compound  symmetry  case  functional  remark  result
GeSb  Pmna  on the lattice of SnSb  AM05  doubtful  density of states within about 0.4 eV of the Fermi level 0.537 states/eV per atom
Mg5MnZrHf5  Imm2  at the lattice parameters of Hf5ZrMnZn5  DFT (r2SCAN)  -  density of states within about 0.4 eV of the Fermi level 0.489 states/eV per atom
CsCl-type BiTh  -  -  HSEsol+SOC  -  density of states within about 0.4 eV of the Fermi level 0.804 states/eV per atom
VBaSe2H  P4/mmm  -  N12  not the ground state  density of states within about 0.4 eV of the Fermi level 0.719 states/eV per atom; largest spin moment on one atom 1.684 μB
MoNbSe4  P-3m1  under uniaxial strain of -0.75% in the [11-20] direction  r2SCAN+D3(BJ)  -  density of states within about 0.4 eV of the Fermi level 0.379 states/eV per atom; energy relative to the unstrained cell 0.654 meV/atom; uniaxial stress, positive in tension -1.171 GPa
Ag2Pt9Cr  P4/mmm  without spin polarization  hybrid DFT (HSE06)  -  density of states within about 0.4 eV of the Fermi level 0.765 states/eV per atom
ordered TiSe1.2Te0.8  P-3m1  -  DFT (r2SCAN)  -  density of states within about 0.4 eV of the Fermi level 0.421 states/eV per atom
ordered ScHf2.5Zr0.5N4  I4/mmm  -  SCAN  -  density of states within about 0.4 eV of the Fermi level 0.276 states/eV per atom
ReMoNb2Se8  P3m1  (0001) in-plane biaxial strain of -1%  SCAN+rVV10  -  density of states within about 0.4 eV of the Fermi level 0.505 states/eV per atom; energy relative to the unstrained cell 3.161 meV/atom; mean in-plane stress, positive in tension -2.182 GPa
VCrB4  Pmma  -  HSE12s  -  density of states within about 0.4 eV of the Fermi level 0.186 states/eV per atom; spin polarisation near the Fermi level 28.93 %; largest spin moment on one atom 2.703 μB
GaAl2Pd3Zr3  Amm2  Amm2 chemical order, 33% hetero-pairs  OFR2  -  density of states within about 0.4 eV of the Fermi level 0.491 states/eV per atom
Hf3TiP4  P-6m2  P-6m2 order with 0% unlike pairs  TM  -  density of states within about 0.4 eV of the Fermi level 0.313 states/eV per atom
Al4Ni4Ru3FeMn4  P-43m  at the lattice parameters of Mn4FeRu3Ni4Ga4  BEEF-vdW  -  density of states within about 0.4 eV of the Fermi level 0.676 states/eV per atom; spin polarisation near the Fermi level 61.18 %; largest spin moment on one atom 3.078 μB
L12 Al3Pu  -  (001) in-plane biaxial strain of +1.5%  DFT (LDA)  -  density of states within about 0.4 eV of the Fermi level 1.100 states/eV per atom; energy relative to the unstrained cell 4.891 meV/atom; mean in-plane stress, positive in tension 2.700 GPa
WV3Si2C6  P3m1  P3m1 chemical order, 8% hetero-pairs  DFT-PBEsol  doubtful: the average over energy may be far from the value at the Fermi level itself, and can even change the other way  density of states within about 0.4 eV of the Fermi level 0.547 states/eV per atom
Sn2InCo9  P-3m1  -  DFT-PBEsol  -  density of states within about 0.4 eV of the Fermi level 1.334 states/eV per atom; spin polarisation near the Fermi level -68.22 %; largest spin moment on one atom 1.710 μB